DFT results

With r2SCAN shifted to the HSE06 gap+SOC, we obtain for Y3BiO6 [R-3] a direct absorption onset at α = 1 μm⁻¹ of 3.43 eV, a calculated absorption onset energy minus bandgap of 0.02 eV, a direct absorption onset at α = 10 μm⁻¹ of 3.84 eV, an α_dir(589 nm) of 0.00 per μm and an ideal solar cell efficiency η (thickness L = 0.5 μm, direct absorption) of 1.5 %. Calculations on ordered Cs0.75Rb0.25F [I4/mmm] with r2SCAN shifted to the HSE06 gap yield a direct absorption onset at α = 1 μm⁻¹ of 7.59 eV, a calculated absorption onset energy minus bandgap of 0.37 eV, a direct absorption onset at α = 10 μm⁻¹ of 8.37 eV, an α_dir(589 nm) of 0.00 per μm and an ideal solar cell efficiency η (thickness L = 0.5 μm, direct absorption) of 0.0 %. Calculations on C19H16N4O [Cc] with r2SCAN+rVV10 shifted to the HSE06 gap yield a direct absorption onset at α = 1 μm⁻¹ of 3.66 eV, a calculated absorption onset energy minus bandgap of 0.00 eV, a direct absorption onset at α = 10 μm⁻¹ of 3.69 eV, an α_dir(589 nm) of 0.00 per μm and an ideal solar cell efficiency η (thickness L = 0.5 μm, direct absorption) of 0.7 %. Calculations on Li4FeH6 [R-3c] with r2SCAN shifted to the HSE06 gap yield a direct absorption onset at α = 1 μm⁻¹ of 4.10 eV, a calculated absorption onset energy minus bandgap of 0.23 eV, a direct absorption onset at α = 10 μm⁻¹ of 4.44 eV, an α_dir(589 nm) of 0.00 per μm and an ideal solar cell efficiency η (thickness L = 0.5 μm, direct absorption) of 0.0 %. With r2SCAN shifted to the HSE06 gap, we obtain for KTlBe2F8 [C2/m] a direct absorption onset at α = 1 μm⁻¹ of 5.32 eV, a calculated absorption onset energy minus bandgap of 0.18 eV, a direct absorption onset at α = 10 μm⁻¹ of 5.94 eV, an α_dir(589 nm) of 0.00 per μm and an ideal solar cell efficiency η (thickness L = 0.5 μm, direct absorption) of 0.0 %. With r2SCAN+U shifted to the HSE06 gap, we obtain for Li5Mn3Cr2O10 [P-1] a direct absorption onset at α = 1 μm⁻¹ of 2.86 eV, a calculated absorption onset energy minus bandgap of 0.07 eV, a direct absorption onset at α = 10 μm⁻¹ of 2.93 eV, an α_dir(589 nm) of 0.00 per μm and an ideal solar cell efficiency η (thickness L = 0.5 μm, direct absorption) of 6.0 %. Calculations on Cs2Au2SnS4 [Fddd] with r2SCAN+rVV10 shifted to the HSE06 gap yield a direct absorption onset at α = 1 μm⁻¹ of 3.29 eV, a calculated absorption onset energy minus bandgap of 0.29 eV, a direct absorption onset at α = 10 μm⁻¹ of 3.52 eV, an α_dir(589 nm) of 0.00 per μm and an ideal solar cell efficiency η (thickness L = 0.5 μm, direct absorption) of 2.2 %. With r2SCAN+rVV10 shifted to the HSE06 gap, we obtain for C18H16F4N2 [P-1] a direct absorption onset at α = 1 μm⁻¹ of 4.18 eV, a calculated absorption onset energy minus bandgap of 0.01 eV, a direct absorption onset at α = 10 μm⁻¹ of 4.40 eV, an α_dir(589 nm) of 0.00 per μm and an ideal solar cell efficiency η (thickness L = 0.5 μm, direct absorption) of 0.0 %.